indium gallium oxide (amorphous, 1 In per 1 Ga), O atom (bonded to 3 In and 1 Ga; 3.38 Å from the defect) at interstitial H (charge -1; as H on metal; nearest metals Ga at 1.7 Å, In at 2.0 Å, In at 2.7 Å, Ga at 3.0 Å and In at 3.6 Å) by LAK on r²SCAN geometries (remark: such values missed their lab check; a learned potential made the glass; usually not the lowest form at this charge) => electric quadrupole coupling constant C_Q of the O-17 nucleus -0.96 MHz
cubic BN, nearest-neighbor Si_B–H_i pair, charge 0, atom: B with 4 N at 1.57 to 1.60 Å, 1.6 Å from the defect by PBEsol ΔSCF on r²SCAN geometries (remark: such values missed their lab check, which had only other elements) => B 1s core-level shift relative to the perfect crystal 0.24 eV
GaSe monolayer, free-standing, with one top-side Se point vacancy and one Mg atom, at the site where it settles coming from above, 63 atoms per repeat unit of the sheet by r²SCAN+rVV10 => energy of the highest occupied state referenced to the atom-side vacuum level -4.85 eV, E_LUMO − E_vac (atom side) -3.75 eV
the reaction CHNH2* → CHNH* + H* on Al-terminated Al3Ta(110) by rev-vdW-DF2 (remark: this method missed its lab check) => barrier height from the adsorbed reactant to the transition state 1.37 eV